Calculated properties

r2SCAN gives Ga2ZnCuIr2Zr3 in Amm2 an imaginary part of the interband dielectric function at 0.5 eV of 39, an imaginary part of the interband dielectric function at 0.75 eV of 33, an imaginary part of the interband dielectric function at 1 eV of 30, an imaginary part of the interband dielectric function at 1.25 eV of 39, an imaginary part of the interband dielectric function at 1.5 eV of 36 and an imaginary part of the interband dielectric function at 2 eV of 23.
r2SCAN gives Cu3MgSr2Sb4 in P-4m2 an imaginary part of the interband dielectric function at 3 eV of 19 and an imaginary part of the interband dielectric function at 5 eV of 8.3.
r2SCAN predicts that AlCuTi4C2 in P-6m2 has an imaginary part of the interband dielectric function at 0.5 eV of 51, an imaginary part of the interband dielectric function at 0.75 eV of 39, an imaginary part of the interband dielectric function at 1 eV of 31, an imaginary part of the interband dielectric function at 1.25 eV of 24, an imaginary part of the interband dielectric function at 1.5 eV of 18 and an imaginary part of the interband dielectric function at 2 eV of 13.
r2SCAN predicts that Zr2CuGa3 in P63/mmc has an imaginary part of the interband dielectric function at 0.5 eV of 46, an imaginary part of the interband dielectric function at 0.75 eV of 37, an imaginary part of the interband dielectric function at 1 eV of 38, an imaginary part of the interband dielectric function at 1.25 eV of 29, an imaginary part of the interband dielectric function at 1.5 eV of 21 and an imaginary part of the interband dielectric function at 2 eV of 23.
r2SCAN gives Sc4Pd3Al in P4/mmm an imaginary part of the interband dielectric function at 0.5 eV of 49, an imaginary part of the interband dielectric function at 0.75 eV of 39, an imaginary part of the interband dielectric function at 1 eV of 23, an imaginary part of the interband dielectric function at 1.25 eV of 14, an imaginary part of the interband dielectric function at 1.5 eV of 13 and an imaginary part of the interband dielectric function at 2 eV of 10.
r2SCAN gives Ba2Cu6GaAl in R-3m an imaginary part of the interband dielectric function at 3 eV of 8.1 and an imaginary part of the interband dielectric function at 5 eV of 4.7.
r2SCAN predicts that CuMgLa2 in P4/mmm has an imaginary part of the interband dielectric function at 3 eV of 7.4 and an imaginary part of the interband dielectric function at 5 eV of 5.2.
r2SCAN gives Y6P2SeS3 in C2/m an imaginary part of the interband dielectric function at 0.5 eV of 84, an imaginary part of the interband dielectric function at 0.75 eV of 19, an imaginary part of the interband dielectric function at 1 eV of 7.2, an imaginary part of the interband dielectric function at 1.25 eV of 3.4, an imaginary part of the interband dielectric function at 1.5 eV of 2.0 and an imaginary part of the interband dielectric function at 2 eV of 1.1.
r2SCAN gives NbZrP in Pnma an imaginary part of the interband dielectric function at 0.5 eV of 61, an imaginary part of the interband dielectric function at 0.75 eV of 42, an imaginary part of the interband dielectric function at 1 eV of 34, an imaginary part of the interband dielectric function at 1.25 eV of 28, an imaginary part of the interband dielectric function at 1.5 eV of 26 and an imaginary part of the interband dielectric function at 2 eV of 24.
r2SCAN gives ThCr2B6 in Immm an imaginary part of the interband dielectric function at 0.5 eV of 71, an imaginary part of the interband dielectric function at 0.75 eV of 66, an imaginary part of the interband dielectric function at 1 eV of 49, an imaginary part of the interband dielectric function at 1.25 eV of 33, an imaginary part of the interband dielectric function at 1.5 eV of 27 and an imaginary part of the interband dielectric function at 2 eV of 18.
r2SCAN predicts that RhVMg in P4/nmm has an imaginary part of the interband dielectric function at 0.5 eV of 26, an imaginary part of the interband dielectric function at 0.75 eV of 41, an imaginary part of the interband dielectric function at 1 eV of 62, an imaginary part of the interband dielectric function at 1.25 eV of 57, an imaginary part of the interband dielectric function at 1.5 eV of 52 and an imaginary part of the interband dielectric function at 2 eV of 30.
r2SCAN gives CaZnGa2Al in I-4m2 an imaginary part of the interband dielectric function at 3 eV of 22 and an imaginary part of the interband dielectric function at 5 eV of 6.0.
r2SCAN predicts that AuNiZr in I4mm has an imaginary part of the interband dielectric function at 0.5 eV of 0.28, an imaginary part of the interband dielectric function at 0.75 eV of 6.9, an imaginary part of the interband dielectric function at 1 eV of 23, an imaginary part of the interband dielectric function at 1.25 eV of 13, an imaginary part of the interband dielectric function at 1.5 eV of 8.3 and an imaginary part of the interband dielectric function at 2 eV of 20.
r2SCAN predicts that Pd9Y2La in P4/mmm has an imaginary part of the interband dielectric function at 0.5 eV of 9.7, an imaginary part of the interband dielectric function at 0.75 eV of 2.5, an imaginary part of the interband dielectric function at 1 eV of 1.2, an imaginary part of the interband dielectric function at 1.25 eV of 1.6, an imaginary part of the interband dielectric function at 1.5 eV of 8.1 and an imaginary part of the interband dielectric function at 2 eV of 14.
r²SCAN+rVV10 predicts that ScCu2Te3 in C2/m has an imaginary part of the interband dielectric function at 0.5 eV of 30, an imaginary part of the interband dielectric function at 0.75 eV of 16, an imaginary part of the interband dielectric function at 1 eV of 7.0, an imaginary part of the interband dielectric function at 1.25 eV of 3.4, an imaginary part of the interband dielectric function at 1.5 eV of 4.6 and an imaginary part of the interband dielectric function at 2 eV of 7.0.
r2SCAN gives SnPd3Ba2 in R-3m an imaginary part of the interband dielectric function at 3 eV of 9.2 and an imaginary part of the interband dielectric function at 5 eV of 6.7.